formula; space group; case; method; result
PdS2 (palladium disulfide); Pbca, #61; -; optB88-vdW; mean density of states in a window of roughly ±0.4 eV centred on EF 0.198 states/eV per atom
TaCrC2; R-3m, #166; ferromagnetic order; PBEsol; "mean density of states in a window of roughly ±0.4 eV centred on EF 0.564 states/eV per atom; spin polarization near the Fermi level 33.30 %; highest spin moment of any atom 1.710 μB"
Li3Mn; P4/mmm, #123; -; vdW-DF2; "mean density of states in a window of roughly ±0.4 eV centred on EF 0.780 states/eV per atom; highest spin moment of any atom 4.022 μB"
ordered W0.5Mo0.5N; P3m1, #156; ε_biax = +0.75% in the (0001) plane; r²SCAN; mean density of states in a window of roughly ±0.4 eV centred on EF 0.380 states/eV per atom